surface reaction Zn(C2H5)(ads) + MoO2Br2(ads) → Zn(C2H5)Br(ads) + MoO2Br(ads) on Mo(110); r2SCAN+rVV10//rev-vdW-DF2 (remark: the same calculation in rev-vdW-DF2 missed its lab check; only an estimate, as no saddle converged; a reactant or product has no intact minimum); activation barrier from the separately adsorbed reactants 1.30 eV
atomic O adsorbed on hydroxylated β-Ga2O3(010), with 5.8 terminal OH and 5.8 bridging OH per nm², coverage 0.73 per nm², reacted: O2H (with OH from the surface, on Ga); r2SCAN+rVV10 (remark: not checked against measurements; other products may be lower); reactive adsorption energy from the gas (negative if exothermic) -1.93 eV
W, Va(W)-mediated Mg(W) diffusion, path: the lowest for long-range travel; PBEsol (remark: this method missed its lab check); lowest principal value of the saddle's elastic dipole less the ground state's orientation average (positive if it expands the crystal) -4.0 eV; middle principal value of the saddle's elastic dipole less the ground state's orientation average (positive if it expands the crystal) 2.4 eV; highest principal value of the saddle's elastic dipole less the ground state's orientation average (positive if it expands the crystal) 5.5 eV
polar orthorhombic (Pca21) Hf0.25Zr0.75O2 with uncompensated vacancies on 1.56% of the O sites, stress-free, one quasi-random Zr24Hf8O63 cell, single domain, axis 1 the long one and 3 along the polarization as counted from fluorite; HSE06 (remark: not checked against measurements); piezoelectric constant d33 -2.3 pm/V; piezoelectric constant d31 -3.6 pm/V; piezoelectric constant d32 -2.2 pm/V; piezoelectric constant d15 -3.4 pm/V; piezoelectric constant d24 6.7 pm/V; piezoelectric constant d33,f of a clamped film (along c) -3.94 pm/V
NiAl (Pm-3m), (5 -1 1) surface, unreconstructed, vicinal to Al-ended (100), third lowest-energy edge termination in PBEsol at midway chemical potentials, whose least coordinated atom is Al with 4 neighbours, with 1 more Al atom per period than the crystal and its terraces would have; LDA on rescaled PBEsol geometries (remark: not checked against measurements); work function 4.33 eV
SiO2/GaN (polar faces), Ga atom (bonded to 3 N at 1.98 to 2.01 Å; 0.0 Å from the defect's centre; 0.6 Å into the GaN from the interface at the Ga face (0001) of GaN) at a Ga dangling bond (backed by three N) (charge 0; spin moment 1 μB; 0.6 Å into the GaN from the interface at the Ga face (0001) of GaN) in a stack; HSE06 (remark: one small model of the interface); intrinsic-atomic-orbital (IAO) charge of Ga (ground state) 0.60 e
low-cristobalite SiO2(101) (single-silanol coverage: 4.9 nm⁻²), band of the skeletal bend at C bonded to Mo and O (mixed with the skeletal bend at Mo bonded to five C and O; antisymmetric Mo-C stretch of C bonded to Mo and O; the 4th highest in wavenumber of 4 such; 5 modes per cell) at the reacting site after the step Mo(CO)6 → Mo(CO)5* + CO, 1.6 nm² cell; r2SCAN+rVV10 (remark: the product may have lower forms; less sure, as it couples to atoms that were held); share of the named motion in the band 52 %
dissociative electron attachment to gas-phase WSF2 yielding WF2⁻ + S; r2SCAN-D4//ωB97X-D3(BJ) (remark: not checked against measurements; a ground state's spin is unsure); thermochemical threshold energy at 0 K 4.80 eV
a-InGaZnO4 (cooling rate 270 K/ps), H on metal at interstitial H (charge -1); HSE06 on r2SCAN geometries (remark: such values missed their lab check, which had only other elements; a learned potential made the glass; some sites aren't minima in HSE06; some sites include a lasting rearrangement of the glass; most sites probably have a lower form); size of the quadrupole coupling C_Q of ²H (mean over 32 sites) 0.067 MHz; size of the quadrupole coupling C_Q of ²H (lowest of 32 sites) 0.036 MHz; size of the quadrupole coupling C_Q of ²H (highest of 32 sites) 0.096 MHz; scatter (1σ) of the size of the quadrupole coupling C_Q of ²H (over 32 sites) 0.015 MHz; size of the quadrupole coupling C_Q of ²H (mean over the 5 sites where it's bonded to 1 Ga) 0.077 MHz; size of the quadrupole coupling C_Q of ²H (mean over the 11 sites where it's bonded to 1 In and 1 Zn) 0.075 MHz
aqueous [In(C3H7NO2)(OH)(H2O)4]²⁺, octahedral, singlet, ligand bound by 1 carboxyl O, protonated at amine N; ligand, in any protonation state: β-alaninate; B3LYP-D4/C-PCM with no outer waters; highest harmonic wavenumber 3803 cm-1
reaction AlH(MeCp)* → Al(MeCp)* + H* on Al/Sc-terminated Al3Sc(111); harmonic transition-state theory on rev-vdW-DF2 (remark: this method missed its lab check on barriers); log10 of the forward rate constant in s⁻¹ (200 °C) 11.3; log10 of the forward rate constant in s⁻¹ (300 °C) 11.6; log10 of the forward rate constant in s⁻¹ (400 °C) 11.9; log10 of the backward rate constant in s⁻¹ (300 °C, per site at unit coverages) 10.1
isolated Ir adatom on Cu(100) under 1.5% biaxial tensile strain; RPBE (remark: not checked against measurements); hopping diffusion barrier in the easiest direction 1.133 eV; barrier for exchange with a surface atom 0.443 eV
aqueous conversion of [FeF2(OH)(H2O)]⁻ (distorted tetrahedral, quintet) to [FeF2(OH)]⁻ (trigonal planar, quintet), balanced by liquid water; r2SCAN-D4/SMD//B3LYP-D4 with no outer waters (remark: not checked against measurements); standard Gibbs energy change at 25 °C -20.3 kJ/mol
O3(ads) on bare β-phase Si3N4(0001), coverage 0.67 per nm², reacted: split into O (on Si) and O2 (on N and Si), 1 O-O bond opened; ωB97M-V//r2SCAN+rVV10 (remark: not checked against measurements; the surface is metastable, as it has a lower form; other products may be lower); reactive adsorption energy from the gas (negative if exothermic) -5.64 eV
a-InZnO (In:Zn = 1:2), O atom (bonded to 3 Zn; 3.33 Å from the defect) at an O vacancy holding one H (charge +1; as H on metal; the missing O was bonded to 3 In and 1 Zn; nearest metals Zn at 2.1 Å, In at 2.1 Å, In at 2.6 Å, In at 3.1 Å and In at 3.2 Å); HSE06 on r2SCAN geometries (remark: such values missed their lab check; a learned potential made the glass); quadrupole coupling C_Q of ¹⁷O 5.06 MHz
hydrogenated a-SiC containing 42 atom % H (Si40C44H60 supercell), reaction Si-C + H2O → Si-OH + H-C of one molecule with one Si-C bond, at one 1.86 Å bond picked as typical, with the attacked Si bonded to 1 H and 3 C, and the leaving C to 4 Si at angles of 95°, 104° and 109° to the bond, in the product; r2SCAN+rVV10 (remark: the glass is a bond-switching model); distance from the attacked Si to the leaving C 3.02 Å; distance from the attacked Si to the molecule's O 1.66 Å; distance from the molecule's O to the transferred H 2.27 Å; distance from the leaving C to the transferred H 1.09 Å
tetragonal (P42/nmc) ZrO2 with Sc on 12.5% of the cation sites and Nb on 12.5% of the cation sites, stress-free, one quasi-random Zr24Sc4Nb4O64 cell; PBEsol (remark: not checked against measurements); mean optical permittivity 5.67
first transition state in the aqueous cleavage of the Ge-Ge bond of Ge(GeH3)(OH)2-GeH3 (a cluster model of germanium) by H3PO4, 3 further explicit waters, etchant at 1 mol/L, associative path; at this point: Ge-O forms and H transfer; B3LYP-D4/C-PCM; Ge-Ge distance (bond to the leaving group) 2.444 Å; magnitude of the imaginary frequency 55 cm-1; Ge-O distance (forming bond) 2.051 Å; angle between the forming bond and the bond to the leaving group 100 degrees
gaseous Ga(vinyl), name: vinylgallium; ωB97M-V//ωB97X-D3(BJ); ground-state spin multiplicity 1
bare NiSi(010), in the setting Pnma, whose b is the shortest axis, surface Ni atom (bonded to H and 4 Si, and to Si of the adsorbate; 0.2 Å above the adsorbate-free surface's top heavy atom) beside intact adsorbed SiH3(NiPr2), coverage 0.89 per nm²; PBEsol ΔSCF on r2SCAN+rVV10 geometries (remark: its lab check passed, but had no case like this; the thin slab distorts; the surface is metastable, as it has a lower form); core-level Ni 2p3/2 binding-energy shift (relative to the substrate's own line) 0.09 eV
gaseous W(OMe)2, name: dimethoxotungsten; ωB97M-V without VV10//ωB97X-D3(BJ) (remark: a ground state's spin is unsure); dipole moment 0.01 D
single silicon vacancy near the boundary between SiO2 and (001) Si0.75Ge0.25 epitaxially strained to Si, 8.9 Å into the Si0.75Ge0.25 from interface 2, at a site bonded to 1 Ge + 3 Si, Fermi level at the VBM of Si0.75Ge0.25, against Si; HISS (remark: one site in one model; not converged with the cell's size; not checked against measurements); formation energy (charge +1) 4.19 eV
free-standing (001) slab of tetragonal (P42/nmc) HfO2 with 6 cation layers, indexed on a 3.6 × 3.6 × 5.2 Å cell, with 1 HF taken up on each face per 25 Å² cell; PBEsol on r2SCAN+rVV10 geometries (remark: not checked against measurements; the film left that phase as it relaxed, and what it became depends on the search); excess energy per surface area (mean of both faces, relative to the crystal and free HF at 0 K) -0.241 J/m²; energy relative to the bulk monoclinic (P21/c) phase and free HF at 0 K 71.1 meV per cation; energy change from the bare film (per HF taken up, negative if favorable) -2.673 eV
amorphous phase of In-Ga-Zn-O with 2:1:1 cation stoichiometry, O atom (neighbours Ga at 1.84 Å (which has 4 O), In at 2.10 Å (5 O), In at 2.17 Å (5 O)), defect-free, quenched sample 1, 1 eV broadening, energy scale calibrated to ZnO's measured peak; r2SCAN with half a core hole (remark: not checked against measurements; a learned potential made the glass); peak cross-section of the O K-edge absorption (1st of 2 peaks) 1.13 Mb; peak cross-section of the O K-edge absorption (2nd of 2 peaks) 0.88 Mb
L21 Cu2InSc; LAK (remark: not checked against measurements); Fermi surface area summed over both spins 21.9 Å⁻²; mean Fermi velocity 6.77 ×10⁵ m/s; density of states at the Fermi level 0.363 states/(eV atom)
reaction Ru(cyclo[CH2CHCHCHCHCH])(CO)3* → Ru(CO)3* + cyclo[CH2CHCHCHCHCH]* on Ru/Si-terminated CsCl-type RuSi(110); harmonic transition-state theory on RPBE//rev-vdW-DF2 (remark: only an estimate, as no saddle converged); log10 of the forward rate constant in s⁻¹ (200 °C) 11.1; log10 of the forward rate constant in s⁻¹ (300 °C) 11.5; log10 of the forward rate constant in s⁻¹ (400 °C) 11.8; log10 of the backward rate constant in s⁻¹ (300 °C, per site at unit coverages) 3.1
a shorted capacitor of polar (Pca21) ZrO2 (001) between Co-ended CoSi2(001) electrodes, 8 cation planes thick, fluorite-type CoSi2 strained to fit the film, abrupt single-domain model, polarization counted from cubic fluorite; LDA on r2SCAN+rVV10 geometries (remark: the same calculation in r2SCAN+rVV10 missed its lab check; includes any change in the interface's bonding); change in the electron barrier on polarization switching (pointing away from the electrode minus toward it) -1.00 eV
the reaction Co(tmeda)Cl* + Al(CH3)3Cl* → Co(tmeda)(CH3)Cl* + Al(CH3)2Cl* on Al/Co-terminated CoAl(110), tmeda: tetramethylethylenediamine; optB88-vdW//rev-vdW-DF2 (remark: the same calculation in rev-vdW-DF2 missed its lab check; a lower minimum lies just before the saddle; only an estimate, as no saddle converged); activation barrier from the separately adsorbed reactants 0.65 eV
InP (indium phosphide), substitutional Ca impurity at the In site, charge -1, no free-carrier scattering, 1e20 defects/cm³; HSE06 (partly with r2SCAN force constants) + T-matrix and Boltzmann transport (remark: the same calculation in r2SCAN missed its lab check on dopants that give free carriers; the defect's scattering is probably a little low); mean phonon-defect scattering rate (0.5 THz) 0.13 ns⁻¹; mean phonon-defect scattering rate (1 THz) 3.1 ns⁻¹; mean phonon-defect scattering rate (1.5 THz) 38 ns⁻¹; mean phonon-defect scattering rate (2 THz) 53 ns⁻¹; mean phonon-defect scattering rate (3 THz) 26 ns⁻¹
P in place of one W atom 1.2 Å below the Si-terminated tetragonal WSi2(112) surface, P relaxes off the site; r2SCAN+rVV10 on rescaled rev-vdW-DF2 geometries (remark: the same calculation in rev-vdW-DF2 missed its lab check on pure metals); substitution energy (P taken from gaseous PH3 minus 3/2 H2, W returned to solid W) 1.81 eV; segregation energy (from the like site 5.1 Å deep, negative if this site is favored) -2.60 eV
Si(100)-(2×1), with one Cl on each dimer atom, etch step (*Si)2(*SiCl)GeCl + HCl(g) → (*Si)(*SiCl)GeCl2 + *SiH (HCl breaking the Ge-Si back bond; Ge in place of the reacting Si atom), 1.18 nm² cell; transition-state theory on ωB97M-V//r2SCAN+rVV10 (remark: r2SCAN+rVV10 missed its lab check on barriers; a lower path may exist); log10 of the rate of crossing the barrier in s⁻¹ (from the gas at 1 Torr, per free site, 25 °C) -25.9; log10 of the rate of crossing the barrier in s⁻¹ (from the gas at 1 Torr, per free site, 250 °C) -13.6; log10 of the rate of crossing the barrier in s⁻¹ (from the gas at 1 Torr, per free site, 600 °C) -6.9; log10 of the rate constant of crossing the barrier in s⁻¹ (from the adsorbed state, 25 °C) -19.5; log10 of the rate constant of crossing the barrier in s⁻¹ (from the adsorbed state, 250 °C) -6.3
Si dangling bond bonded to two C atoms and one N atom near the interface between nitrided SiO₂ and 4H-SiC(11-20), 0.6 Å into the 4H-SiC from interface 1, total charge 0, reaction: Si• + H2O → Si-OH + H; RPBE (remark: one path at one site in one model; an end point may not be fully relaxed; more than one step, with one saddle converged; not checked against measurements); energy of the transition state relative to the neutral dangling bond alone and H2O in the gas 1.51 eV